Calculated properties

Within PBEsol on HSE06 geometries, the Hf-Ca pair (Hf(Al)–Ca(Al)) in α-Al2O3 [R-3c] (charge -1, spin 1/2, about C3 symmetry, nucleus: Al with 6 O at 1.85 to 1.98 Å, 5.12 Å from the atom with the most spin, mean of 3 alike) (remark: the isotropic part lacks core polarization) is found to have a ²⁷Al isotropic hyperfine coupling constant of 7.30 MHz and a b(²⁷Al) = (A∥ − A_iso)/2 of 0.21 MHz.

Within HSE06 hybrid DFT, the Si-B pair (Si(Al)–B(Al)) in wurtzite AlN (charge 0, spin 1/2, about C1 symmetry, nucleus: Al with 4 N at 1.88 to 1.94 Å and 1 B at 2.46 Å, 2.46 Å from the atom with the most spin) (remark: the isotropic part lacks core polarization) is found to have a ²⁷Al isotropic hyperfine coupling constant of -10.8 MHz and a b(²⁷Al) = (A∥ − A_iso)/2 of 6.35 MHz.